Computed values

formula & space group & system & functional & remark & result \\
\hline
ScInCS & P3m1, trigonal & - & RPBE & doubtful & hole effective mass m$_h$* harmonically averaged over directions 0.371 m₀ \\
Cu3NbSe3S & R3m & - & PBE+D3(BJ)-ATM & - & hole effective mass m$_h$* harmonically averaged over directions 0.581 m₀ \\
lead(II) selenite & - & 2D sheet & DFT (PBEsol) & - & hole effective mass m$_h$* harmonically averaged over directions 1.038 m₀ \\
matlockite (PbFCl) & - & -1.5% biaxial strain in the (001) plane & DFT-LDA & doubtful & hole effective mass m$_h$* harmonically averaged over directions 1.757 m₀ \\
InAlB2N4 & Pm & - & GLLB-SC & - & hole effective mass m$_h$* harmonically averaged over directions 0.713 m₀ \\
Li$_8$S$_3$O & Pm$\bar{3}$m, cubic & +2.25% biaxial strain in the (001) plane & DFT (r2SCAN) & doubtful & hole effective mass m$_h$* harmonically averaged over directions 0.826 m₀ \\
Sn$_3$Ge$_3$N$_8$ & R$\bar{3}$m, rhombohedral & +1.5% biaxial strain in the (0001) plane & DFT (PBEsol) & doubtful & hole effective mass m$_h$* harmonically averaged over directions 1.108 m₀ \\
alpha-caesium antimony chloride & P321, trigonal & at 4 GPa & DFT (PBEsol) & - & hole effective mass m$_h$* harmonically averaged over directions 0.879 m₀ \\
CaHf$_2$O$_5$ & Cmcm, orthorhombic & - & DFT (r2SCAN) & doubtful & hole effective mass m$_h$* harmonically averaged over directions 1.624 m₀ \\
SnC & R3m & - & DFT (PBEsol) & - & hole effective mass m$_h$* harmonically averaged over directions 0.208 m₀ \\
CdHgZn$_3$S$_5$ & R3m, rhombohedral & -2.25% biaxial strain in the (11-20) plane, other dimensions held & DFT-LDA & - & hole effective mass m$_h$* harmonically averaged over directions 0.384 m₀; strain energy 12.20 meV per atom; mean biaxial stress (tension positive) -4.344 GPa \\
YSc$_2$N$_3$ & P2$_1$/m, monoclinic & - & DFT (r2SCAN) & - & hole effective mass m$_h$* harmonically averaged over directions 0.363 m₀ \\
Zn$_5$STe$_4$ & R3m, rhombohedral & - & DFT (PBE) & - & hole effective mass m$_h$* harmonically averaged over directions 0.192 m₀ \\
Pb$_2$HfTiO$_6$ & Fm$\bar{3}$m, cubic & - & PBE+U & - & hole effective mass m$_h$* harmonically averaged over directions 0.744 m₀; VRH shear modulus G 78.98 GPa; E$_{Hill}$ 204.3 GPa; elastic stiffness constant C$_{11}$ 289.9 GPa; elastic stiffness constant C$_{12}$ 101.8 GPa \\
Li3BaGaTe4 & P-43m & - & DFT (PBEsol) & doubtful & hole effective mass m$_h$* harmonically averaged over directions 0.904 m₀ \\
Sc2GeSiO7 & Cm & - & DFT (PBEsol) & doubtful & hole effective mass m$_h$* harmonically averaged over directions 2.901 m₀ \\
InGaSe$_2$ & P3m1, trigonal & -3% uniaxial strain along [11-20] & rev-vdW-DF2 & - & hole effective mass m$_h$* harmonically averaged over directions 0.157 m₀; strain energy 5.419 meV per atom; axial stress under uniaxial loading (tensile positive) -2.118 GPa \\
Sb$_3$N$_5$ & Cmcm, orthorhombic & - & mBJ & doubtful & hole effective mass m$_h$* harmonically averaged over directions 1.166 m₀ \\
InGa$_2$AlS$_6$ & R3, rhombohedral & - & DFT (r2SCAN) & - & hole effective mass m$_h$* harmonically averaged over directions 0.628 m₀ \\
TaNbO5 & Pm & - & PBEsol+U & doubtful & hole effective mass m$_h$* harmonically averaged over directions 2.030 m₀ \\
Al$_8$P$_7$As & Cm, monoclinic & +1% biaxial strain in the (010) plane & GLLB-SC & doubtful & hole effective mass m$_h$* harmonically averaged over directions 0.438 m₀ \\
InGaAlP3 & Cm & - & DFT (r2SCAN) & - & hole effective mass m$_h$* harmonically averaged over directions 0.291 m₀ \\
InAlO3 & C2/m & +3% uniaxial strain along [001] & WC & - & hole effective mass m$_h$* harmonically averaged over directions 3.362 m₀ \\
In3GaO6 & R3 & - & DFT-LDA & doubtful & hole effective mass m$_h$* harmonically averaged over directions 1.667 m₀ \\